Simulation summary

Calculations on a neutral Ge vacancy in SrRh2SiGe in I4mm (25-atom cell, from the pure elements) with AM05 (remark: doubtful: it includes the strain energy of another functional's geometry) yield an E_form of 3.1 eV.
With PBEsol, we obtain for a Mo_Cr[0] center in CrMo₃ in Pm-3n (32-site supercell, μ_Mo at the Mo-rich limit) an E_form of 0.5 eV.
Calculations on a Va_Mg[0] center (site 3 of 3) in VMg₅O₆ in C2/m (36-atom supercell, elemental reference states) with PBEsol yield an E_form of 1.3 eV.
With r2SCAN+D3(BJ)-ATM, we obtain for a Liᵢ[0] center in ZrGeSiN₄ in I2₁2₁2₁ (28-atom supercell, elemental reference states) an E_form of 2.0 eV.
Calculations on a Pd_Mo[0] center in Pd₅Mo in Cmmm (36-site supercell, μ_Mo at the Mo-rich limit) with PBEsol yield an E_form of 0.0 eV.
With HSE06, we obtain for a Hᵢ[0] center in Ga₈Co₄Y in I4/mmm (26-atom supercell, elemental reference states) (remark: doubtful: it includes the strain energy of another functional's geometry) an E_form of 0.0 eV.
Calculations on a Si_Ge[0] center (site 5 of 7) in Ge₇Si₄C in Cm (36-atom supercell, elemental reference states) with HSE06 (remark: doubtful: it includes the strain energy of another functional's geometry) yield an E_form of -0.1 eV.
With PBEsol+D3, we obtain for a Sb_As[0] center (site 3 of 4) in AlGa₂As₂Sb in Pm (24-atom supercell, elemental reference states) (remark: doubtful: it includes the strain energy of another functional's geometry) an E_form of 0.4 eV.
Calculations on a v_Ni[0] center (7-fold site) in Ni₃ZrGe₂ in P6₃/mmc (36-atom supercell, elemental reference states) with PBEsol yield an E_form of 0.9 eV.
With HSE06+D3(BJ), we obtain for a v_Pt[0] center in Pt₂IrS₆ in C2/m (27-atom supercell, elemental reference states) (remark: doubtful: it includes the strain energy of another functional's geometry) an E_form of 3.6 eV.
With vdW-DF3-opt2, we obtain for an As_In[0] center (site 3 of 4) in AlIn₄P₂As₃ in Imm2 (30-atom supercell, elemental reference states) (remark: doubtful: it includes the strain energy of another functional's geometry) an E_form of 1.7 eV.
Calculations on a v_C[0] center (site 1 of 2) in Ti₅C₄O in R-3m (40-atom supercell, elemental reference states) with r2SCAN yield an E_form of 1.8 eV.
With HSE06, we obtain for a Nᵢ[0] center in Al₈Rh₂Ir in P1 (33-atom supercell, elemental reference states) (remark: doubtful: it includes the strain energy of another functional's geometry) an E_form of 0.0 eV.
With r2SCAN, we obtain for a Hf_Fe[0] center in InFe₂Hf₃ in P4/mmm (24-atom supercell, elemental reference states) (remark: doubtful: it includes the strain energy of another functional's geometry) an E_form of 2.8 eV.
With PBEsol, we obtain for a v_Ca[0] center in ZnCaSi in P6₃/mmc (54-atom supercell, elemental reference states) (remark: doubtful) an E_form of 3.2 eV.
Calculations on a Hᵢ[0] center in Ag₇Pd₂Ca₃ in C2/m (36-atom supercell, elemental reference states) with PBEsol yield an E_form of -0.2 eV.
With PET-MAD-S 1.6 (machine-learned potential), we obtain for a neutral C-on-N antisite in Nb2CN in P-6m2 (32-atom cell, from the pure elements) an E_form of 1.6 eV.
Calculations on a v_Rb[0] center in OsRb₂F₂Cl₄ in C2/m (36-atom supercell, elemental reference states) with SevenNet-l3i5 (machine-learned potential) yield an E_form of 3.4 eV.
Calculations on a Ti_Te[0] center (next to 3 Hf) in a sheet of TiHf₂Se₂Te₄ (27-atom supercell, elemental reference states) with r2SCAN yield an E_form of 3.7 eV.
Calculations on an Y_Zn[0] center in ZnSc₂Y in P4/mmm (32-atom supercell, elemental reference states) with LDA (remark: doubtful: it includes the strain energy of another functional's geometry) yield an E_form of 1.2 eV.
Calculations on a Pd_Sn[0] center in SnCuPd₂ in P4/mmm (32-atom supercell, elemental reference states) with PBEsol yield an E_form of 0.5 eV.
With LDA, we obtain for a Lu_K[0] center in LuKO₂ in R-3m (28-atom supercell, elemental reference states) (remark: doubtful: it includes the strain energy of another functional's geometry) an E_form of 2.4 eV.
With optB88-vdW, we obtain for a v_Ni[0] center in InNiZrSe₃ in Cmcm (36-atom supercell, elemental reference states) (remark: doubtful: it includes the strain energy of another functional's geometry) an E_form of 0.2 eV.
Calculations on a Eu_Zn[0] center (5-fold site) in Sn₂Zn₂Eu in P4/nmm (30-atom supercell, elemental reference states) with PET-OMat-S (machine-learned potential) yield an E_form of 1.2 eV.